Simulation summary

1. BaCeFe2O6 [P4/mmm]: r2SCAN meta-GGA (remark: doubtful) formation energy -2.48 eV atom⁻¹
2. Mg3YLu2Ir2Au [Amm2]: DFT (PBEsol) formation energy -0.65 eV atom⁻¹
3. Ta2Re2S6TeSe [Cm]: TM (remark: doubtful: it includes the strain energy of another functional's geometry) formation energy -0.74 eV atom⁻¹
4. Ba4Ir2AuZn [P-6m2]: SevenNet-0 (machine-learned potential) formation energy -0.34 eV atom⁻¹
5. HfMoNiGa5 [Pmm2]: r2SCAN meta-GGA formation energy -0.28 eV atom⁻¹
6. TiPt2SSe5 [Cm]: rev-vdW-DF2 formation energy -0.64 eV atom⁻¹
7. BaFeCoP2O8 [R3]: OFR2 (remark: doubtful: it includes the strain energy of another functional's geometry) formation energy -2.14 eV atom⁻¹
8. Ti2RhAl5 [C2/m]: PET-OMat-S (machine-learned potential) formation energy -0.41 eV atom⁻¹
9. Sn2SSe3 [C2/m], C2/m order with 46% unlike pairs: r²SCAN+D3(BJ)-ATM formation energy -0.36 eV atom⁻¹
10. InGe2Te3 [Immm]: DFT (PBEsol) formation energy -0.14 eV atom⁻¹
11. In2Mg2O5 [P-3m1]: r²SCAN+rVV10 formation energy -2.24 eV atom⁻¹
12. HfS2 [R-3m]: OFR2 (remark: doubtful: it includes the strain energy of another functional's geometry) formation energy -1.74 eV atom⁻¹
13. Ti3Si5C8 [P3m1]: r2SCAN meta-GGA formation energy -0.26 eV atom⁻¹
14. IrCo8 [I4/mmm]: DFT (PBEsol) formation energy 0.04 eV atom⁻¹
15. CuAlSTe [Ama2]: HSE06 hybrid DFT formation energy -0.63 eV atom⁻¹
16. RbLiCoSe2 [I-4m2]: DFT-LDA (remark: not the ground state; doubtful: it includes the strain energy of another functional's geometry) formation energy -0.74 eV atom⁻¹
17. Ni5Al3 [P3m1]: PET-OMat-S (machine-learned potential) formation energy -0.14 eV atom⁻¹
18. VW3S4Se4 [Imm2]: PET-OMat-S (machine-learned potential) (remark: doubtful: it includes the strain energy of another functional's geometry) formation energy -0.71 eV atom⁻¹
19. TiAgBr6 [P-1]: SCAN (remark: doubtful: it includes the strain energy of another functional's geometry) formation energy -1.01 eV atom⁻¹
20. K2Pb2AsP [R3m]: HSE06 hybrid DFT formation energy -0.34 eV atom⁻¹
21. Ca2LaNaSe4 [Cmmm]: r2SCAN meta-GGA formation energy -2.17 eV atom⁻¹
22. Hf3Zr3GaBi2 [P-62m]: HSE06 hybrid DFT (remark: doubtful: it includes the strain energy of another functional's geometry) formation energy -0.51 eV atom⁻¹
23. GeO [Pmma]: HSE06+D3(BJ) (remark: doubtful: it includes the strain energy of another functional's geometry) formation energy -1.00 eV atom⁻¹ [measured: GeO (phase not stated): formation enthalpy = -261.9 kJ/mol (298.15 K, brown form)]
24. Nb4Ru5Cu [C2/m]: HSE06 hybrid DFT formation energy -0.33 eV atom⁻¹
25. ZrPd6Bi [P4/mmm]: WC (remark: doubtful: it includes the strain energy of another functional's geometry) formation energy -0.55 eV atom⁻¹
26. SrAu3Sn [P4/nmm]: r²SCAN+rVV10+SOC (remark: doubtful: it includes the strain energy of another functional's geometry) formation energy -0.50 eV atom⁻¹
27. Pb3GeSn2 [P3m1]: DFT (PBEsol) formation energy 0.23 eV atom⁻¹
28. Cr3Si-type Nb3Sb: DFT (PBEsol) formation energy -0.35 eV atom⁻¹
29. CaInGaTe4 [I-4]: DFT (PBEsol) formation energy -0.59 eV atom⁻¹
30. Sr4PdAg3 [R-3m]: HSE06 hybrid DFT formation energy -0.32 eV atom⁻¹
31. Ga2GeSe5 [Cmcm]: r²SCAN+D3(BJ) (remark: doubtful: it includes the strain energy of another functional's geometry) formation energy -0.30 eV atom⁻¹
32. Cd3ZnS3Se [Amm2]: r2SCAN meta-GGA formation energy -0.79 eV atom⁻¹